Calculated properties

When the (10-1) In2Te5 surface (space group C2/m) (outermost layer a half layer of Te, subsurface Te and Te) is calculated with r2SCAN+rVV10, the direction-averaged surface stress (tensile positive) is 0.0 N/m.
We ran r²SCAN on the (10-10) Hf2ZrC3 surface (space group P-3m1) (outermost layer a half layer of ZrC, subsurface HfC) and found that its direction-averaged surface stress (tensile positive) is -0.7 N/m.
When the (010) ScV2O6 surface (space group Cm) (outermost layer ScV2O6, subsurface ScV2O6) is calculated with r2SCAN+U, the direction-averaged surface stress (tensile positive) is 1.1 N/m.
When the (001) Li6Nb2O7 surface (space group P-1) (outermost layer Li, subsurface O) is calculated with r²SCAN (remark: The ionisation energy lies outside the usual range, so it may be wrong), the direction-averaged surface stress (tensile positive) is 0.5 N/m.
We ran r²SCAN on the (101) surface of CaMnSn (space group P4/nmm) (ending in Ca over Mn) and found that its direction-averaged surface stress (tensile positive) is 0.0 N/m.
When the (001) Fe4AlSi3 surface (space group P4/mmm) (outermost layer a half layer of AlSi, subsurface 2 Fe) is calculated with r²SCAN, the direction-averaged surface stress (tensile positive) is 2.1 N/m.
We ran r²SCAN on the (110) TaPtAl surface (space group F-43m) (outermost layer TaPtAl, subsurface TaPtAl) and found that its direction-averaged surface stress (tensile positive) is 0.6 N/m.
When the (001) Li2Cu2TeO6 surface (space group C2/m) (outermost layer a half layer of Li, subsurface 2 O, pattern: 1 of 2 that end so) is calculated with r²SCAN, the direction-averaged surface stress (tensile positive) is -0.3 N/m.
When the (001) RbO3 surface (space group P21/c) (outermost layer O, subsurface O and Rb) is calculated with r²SCAN, the direction-averaged surface stress (tensile positive) is 0.2 N/m.
We ran r²SCAN on the (110) NdRhSi2 surface (space group Cmcm) (outermost layer Nd, subsurface Si) and found that its direction-averaged surface stress (tensile positive) is 1.6 N/m.
We ran r²SCAN on the (110) MgCo2Si surface (space group P4/mmm) (outermost layer MgCo2Si, subsurface MgCo2Si) and found that its direction-averaged surface stress (tensile positive) is 2.1 N/m.
When the (100) Pd2TiIn surface (space group Fm-3m) (outermost layer a half layer of Pd, subsurface TiIn) is calculated with r²SCAN, the direction-averaged surface stress (tensile positive) is 2.6 N/m.
We ran r²SCAN on the (010) Ce3CI5 surface (space group P-1) (outermost layer I, subsurface I and CeI) and found that its direction-averaged surface stress (tensile positive) is 0.0 N/m.
We ran r²SCAN on the (100) surface of rock-salt SnS (space group Fm-3m) (ending in SnS over SnS) and found that its direction-averaged surface stress (tensile positive) is 0.4 N/m.
We ran r2SCAN+rVV10 on the (001) Ca5Se4S surface (space group Immm) (outermost layer a half layer of CaS, subsurface CaSe) and found that its direction-averaged surface stress (tensile positive) is 0.4 N/m.
We ran r²SCAN on the (101) surface of CsAgF3 (space group I4/mcm) (ending in half a plane of CsF over F) and found that its direction-averaged surface stress (tensile positive) is 0.0 N/m.